HfO2 (space group Pca21), -0.5% uniaxial strain along [100]
functional: CAM-B3LYP
computed band gap: 9.26 eV
expt.: unstrained HfO2 (monoclinic, P21/c): band gap 6.0 eV (approximate)